First-principles data

At the optB88-vdW//rev-vdW-DF2 level, the reaction cyclo[CH(SiI)CHCHCHCH]* → (Cp)* + SiI* on Si-terminated ZrSi₂(021) (axes c < a < b) (remark: not checked against measurements) shows a reaction energy E_rxn, non-interacting separate adsorbates of -0.53 eV.
At the RPBE//rev-vdW-DF2 level, the reaction Ir(cyclo[CCHCHCHCH])(CO)2* → Ir(CO)2* + cyclo[CCHCHCHCH]* on Ir(100) (remark: this method puts whole depositions too far uphill; an adsorbate's ring lies on the surface, and has nearly left its metal) shows a reaction energy E_rxn, non-interacting separate adsorbates of 0.31 eV.
According to r2SCAN on r2SCAN+rVV10 geometries, the reaction In-O + H2S → In-SH + H-O of one molecule with one In-O bond in vitreous In₂O₃ (at one 2.15 Å bond picked as typical, with the attacked In bonded to 6 O, and the leaving O to 3 In at angles of 90° and 119° to the bond) (remark: the same calculation in r2SCAN+rVV10 missed its lab check on reaction energies; a learned potential made the glass; other bonds change too; the search is unsure in glasses with a metal; the molecule falls apart with no barrier) has a net reaction energy E_rxn (reference: molecule in vacuum and empty glass matrix, negative values favorable) of 2.04 eV.
At the r2SCAN on r2SCAN+rVV10 geometries level, the reaction Si-CH3 + HBr → Si-Br + CH4 of one molecule with one Si-CH3 bond in amorphous carbon-doped silicon oxide (SiCOH) with a methyl/Si molar ratio of one third (represented by Si₃₀C₁₀O₅₅H₃₀) (mean over 3 typical bonds) (remark: the same calculation in r2SCAN+rVV10 missed its lab check on reaction energies; the glass is a bond-switching model) shows an energy change on reaction (starting from the free gas and the empty glass, by-product lost to the gas phase, negative if energetically favoured) of -0.89 eV.
At the r2SCAN+rVV10//rev-vdW-DF2 level, the reaction CH3OH* → CH3* + OH* on Rh(111) precovered with 3.0 PF3 per nm² (1.01 nm² cell) (remark: not checked against measurements; the slab's lower magnetic state isn't used) shows a reaction energy E_rxn, non-interacting separate adsorbates of -0.28 eV.
At the rev-vdW-DF2 level, the Si₂H₆* → 2 SiH₃* reaction on silicon-terminated tetragonal MoSi₂(112) precovered with 5.6 iodine atoms per nm² (1.24 nm² cell) (remark: not checked against measurements; the surface itself rearranges; the search may have missed a lower arrangement of the layer) shows a reaction energy E_rxn, non-interacting separate adsorbates of 0.00 eV.
According to optB88-vdW//rev-vdW-DF2, CH₃CHOH(a) → CH₃CHO(a) + H(a) on the Pt(111) facet (remark: not checked against measurements) has a reaction energy E_rxn, non-interacting separate adsorbates of 0.44 eV.
At the rev-vdW-DF2 level, the reaction Co(iPr-amd)* + O* → Co* + CH3CH(CH3)NC(CH3)(O)NCH(CH3)CH3* on Co(0001) (iPr-amd: N,N'-diisopropylacetamidinate) (remark: this method puts whole depositions too far uphill) shows a reaction energy E_rxn, non-interacting separate adsorbates of 1.58 eV.
At the optB88-vdW//rev-vdW-DF2 level, the H-loss step CH₂CCHCCH₂* → CH₂CCCCH₂* + H* on the ScSi(010) slab (Sc/Si-terminated, bulk cell edges c < a < b) (remark: not checked against measurements) shows a reaction energy E_rxn, non-interacting separate adsorbates of -0.02 eV.
According to r2SCAN+rVV10, the reaction Si-CH3 + HBr → Si-Br + CH4 of one molecule with one Si-CH3 bond in hydrogenated amorphous silicon carbide (a-SiC:H, 42 at.% H, Si₄₀C₄₄H₆₀ cell) (lowest found in a search over such bonds) (remark: this method missed its lab check on reaction energies; the glass is a bond-switching model) has an energy change on reaction (starting from the free gas and the empty glass, by-product lost to the gas phase, negative if energetically favoured) of -1.34 eV.
At the RPBE//rev-vdW-DF2 level, the reaction Mo(CH2CHCHCH2)(CH2CHCCH2)* → Mo(CH2CHCHCH2)* + CH2CHCCH2* on Mo(110) precovered with 8.0 O per nm² (1.12 nm² cell) (remark: this method puts whole depositions too far uphill; the layer rearranges into a higher form than its reference, and a lower one may exist) shows a reaction energy E_rxn, non-interacting separate adsorbates of -0.25 eV.
According to r2SCAN+rVV10, the ligand transfer F* + AlCl3 → Cl* + AlFCl2, which hands Cl to a top Mg atom (originally bonded to 5 F) on MgF₂(110) slab (1.58 nm² cell) (remark: not checked against measurements; the ligand ends on another atom) has a reaction energy from the most stable bound state found to the separated products of 2.86 eV.
At the RPBE//rev-vdW-DF2 level, the dissociation of adsorbed SiH₂I₂ into adsorbed SiHI₂ and H on the Br-covered, Si-terminated NbSi₂(10-12) surface (6.5 Br nm⁻²) (1.53 nm² cell) (remark: not checked against measurements; the surface itself rearranges; the layer rearranges into a higher form than its reference, and a lower one may exist) shows a reaction energy E_rxn, non-interacting separate adsorbates of 1.11 eV.
At the rev-vdW-DF2//r2SCAN+rVV10 level, the reaction O-InMe(dmp)* + H2O → O-In(OH)(dmp)* + CH4 (co-reactant's ligand exchange; following O-H* + InMe2(dmp) → O-InMe(dmp)* + CH4; the grafted In is bonded to one O and one OH of the surface; dmp = 3-dimethylaminopropyl) on hydroxylated wurtzite ZnO(0001), with 5.6 bridging OH per nm² (1.08 nm² cell) (remark: not checked against measurements; other bonds change too; the polar slab has an unscreened field; the reference surface relaxed to a lower form) shows a reaction energy from separated reactants to separated products of -0.58 eV, an energy change from separated reactants to products still adsorbed on the surface of -0.57 eV and a desorption energy of the gaseous product of 0.00 eV.
According to r2SCAN+rVV10//rev-vdW-DF2, the reaction cyclo[C(CH3)(Si)CHCHCHCH]* → (MeCp)* + Si* on Si-terminated HfSi(210) (axes b < c < a) (remark: not checked against measurements) has a reaction energy E_rxn, non-interacting separate adsorbates of -0.99 eV.
According to HSE06-D3(BJ)//r2SCAN+rVV10, the reaction SiH2Cl* → SiH2* + Cl* (decomposition of an adsorbed fragment; the group's Cl moves to a surface Si atom that is three or more bonds from its site, and its Si atom bonds to a surface Si atom that is two bonds from its site) at the two atoms of one dimer (Ge-SiH2Cl and Ge-Cl) on otherwise unpassivated Si(001)-(2×1) (2.36 nm² cell) (remark: not checked against measurements; a state with two lone dangling bonds may have a lower, spin-polarized form; the reference surface relaxed to a lower form) has a reaction energy of -0.53 eV.
At the r2SCAN+rVV10//rev-vdW-DF2 level, the reaction SiH4* → SiH3* + H* on Si-terminated Mo3Si(110) precovered with 17.7 Si per nm² (1.35 nm² cell) (remark: not checked against measurements; the surface itself rearranges; the layer rearranges into a lower form than its reference; the search may have missed a lower arrangement of the layer) shows a reaction energy E_rxn, non-interacting separate adsorbates of -0.82 eV.
According to RPBE//rev-vdW-DF2, loss of N(CH₃)₂ from adsorbed Al(N(CH₃)₂)I, giving AlI* + N(CH₃)₂* on Al-terminated D023-ZrAl₃(110) (remark: this method puts whole depositions too far uphill) has a reaction energy E_rxn, non-interacting separate adsorbates of 0.06 eV.
At the rev-vdW-DF2 level, the reaction CH3O* → HCHO* + H* on Al/Cu-terminated η2-CuAl(001) (axes b < c < a) (remark: not checked against measurements) shows a reaction energy E_rxn, non-interacting separate adsorbates of 0.35 eV.
According to RPBE//rev-vdW-DF2, the reaction Ti(N(CH3)2)2Cl2* + H* → Ti(N(CH3)2)Cl2* + HN(CH3)2* on Si/Ti-terminated Ti5Si3(0001) (remark: this method puts whole depositions too far uphill; the program warned about an electronic state) has a reaction energy E_rxn, non-interacting separate adsorbates of 0.27 eV.
At the rev-vdW-DF2 level, the reaction SiH2Cl2* → SiHCl2* + H* on Ni-terminated δ-Ni2Si(100) (axes b < a < c) precovered with 5.7 CO per nm² (1.05 nm² cell) (remark: not checked against measurements; the layer rearranges into a higher form than its reference, and a lower one may exist; an adsorbed state may be short-lived) shows a reaction energy E_rxn, non-interacting separate adsorbates of -0.04 eV.
At the HSE06-D3(BJ)//r2SCAN+rVV10 level, the etch step (*Si)2(*SiH)Si(OH) + OH(g) → Si-O-Si, with the radical bridging the two atoms whose bond has parted (OH• breaking the Si-Si back bond) on Si(100)-(2×1), with one H on each dimer atom (1.18 nm² cell) (remark: not checked against measurements) shows a ΔE_rxn (separated reactants → product) of -2.21 eV.
According to rev-vdW-DF2 on r2SCAN+rVV10 geometries, the reaction In-O + HBr → In-Br + H-O of one molecule with one In-O bond in vitreous InGaZnO₄ (at one 2.08 Å bond picked as typical, with the attacked In bonded to 6 O, and the leaving O to 2 Ga and 2 In at angles of 104°, 122° and 131° to the bond) (remark: the same calculation in r2SCAN+rVV10 missed its lab check on reaction energies; a learned potential made the glass; other bonds change too; the search is unsure in glasses with a metal; the molecule falls apart with no barrier; the attacked bond doesn't fully break) has a net reaction energy E_rxn (reference: molecule in vacuum and empty glass matrix, negative values favorable) of 1.68 eV.
According to rev-vdW-DF2, the elementary step SiH₄* → SiH₃* + H* on NiSi(111) (Ni/Si termination, CH₂CHCH₂ precoverage 1.7 nm⁻²) (1.16 nm² cell) (remark: not checked against measurements; it may split as it lands) has a reaction energy E_rxn, non-interacting separate adsorbates of -1.17 eV.
At the rev-vdW-DF2 level, the reaction of adsorbed AlCl₃ with adsorbed CuCl to form adsorbed AlCl₄ and an adsorbed copper atom on Al/Cu-terminated θ-CuAl₂(101) (remark: this method puts whole depositions too far uphill) shows a reaction energy E_rxn, non-interacting separate adsorbates of 0.39 eV.
At the rev-vdW-DF2 level, the elementary step Ru(PF₃)₅* → Ru(PF₃)₄* + PF₃* on Ru(0001) at an I precoverage of 2.5 nm⁻² (1.59 nm² cell) (remark: this method puts whole depositions too far uphill; an adsorbed state may be short-lived; the layer rearranges into a lower form than its reference; the layer has a lower arrangement that the search missed; the search may have missed a lower arrangement of the layer) shows a reaction energy E_rxn, non-interacting separate adsorbates of -2.91 eV.
According to HSE06-D3(BJ)//r2SCAN+rVV10, the etch step (*O)2SiF2 + H(g) → (*O)SiHF2 + *O• (H• breaking the Si-O back bond, from the Si side; once the site has reacted with 1 HF) on OH-terminated amorphous SiO₂ (4.1 OH nm⁻²) (at a site with one Si that starts bonded to F at 1.57, F at 1.58, O at 1.60 and O at 1.61 Å, whose 1.61 Å bond breaks, 1.45 nm² cell) (remark: not checked against measurements; its electronic state is in doubt; one patch of a glass that a learned potential made; one site of one small amorphous model; other bonds change too; the surface is metastable, as it has a lower form) has a ΔE (separated reactants → product) of 1.87 eV.
According to RPBE//r2SCAN+rVV10, the reaction PH2* + H* → PH* + H2(g) (elimination from an adsorbed fragment; the group's H leaves with the other site's H) at two bonded surface atoms (Ge-PH2 and Ge-H) on otherwise H-terminated Ge(110) (1.36 nm² cell) (remark: not checked against measurements; the path's product lies well above the lowest) has a ΔE_rxn (separated products) of 1.71 eV, a ΔE_rxn (adsorbed products, before desorption) of 1.73 eV and a desorption energy of the gaseous product of -0.02 eV.
According to r2SCAN+rVV10//rev-vdW-DF2, the reaction CH3CH(CH2)NCHCNC(CH3)CH3* → CH3CH(CH)NCHCNC(CH3)CH3* + H* on Co/Si-terminated CoSi2(110) (remark: not checked against measurements) has a reaction energy E_rxn, non-interacting separate adsorbates of -0.01 eV.
According to RPBE//r2SCAN+rVV10, the reaction O-H* + WF6 → O-WF5* + HF (first ligand exchange) on chlorinated alpha-Al₂O₃(0001), terminal Cl at 5.1 per nm² and bridging OH at 5.1 per nm² (1.37 nm² cell) (remark: not checked against measurements) has a reaction energy at the best site found, after byproduct desorption and relative to the separated reactants of 3.40 eV.
At the r2SCAN+rVV10 level, the reaction Si-C + CH3OH → Si-OCH3 + H-C of one molecule with one Si-C bond in H-free a-SiO_xC_y with 9 at.% C (cell composition Si₄₂C₁₀O₆₄) (at one 1.93 Å bond picked as typical, with the attacked Si bonded to 2 O and 2 C, and the leaving C to 4 Si at angles of 109°, 113° and 117° to the bond) (remark: this method missed its lab check on reaction energies; the glass is a bond-switching model; other bonds change too) shows a net reaction energy E_rxn (reference: molecule in vacuum and empty glass matrix, negative values favorable) of -0.46 eV.
According to ωB97M-V//r2SCAN+rVV10, the reaction O-H* + O-Hf(OtBu)3* → (O)2Hf(OtBu)2* + tBuOH (later ligand exchange; following O-H* + Hf(OtBu)4 → O-Hf(OtBu)3* + tBuOH; the grafted Hf is bonded to two O of the surface) on hydroxylated m-HfO₂(-111) with 2.3 terminal and 2.3 bridging OH groups per nm² (1.31 nm² cell) (remark: not checked against measurements) has a reaction energy to the separated products at the best site found of 1.99 eV.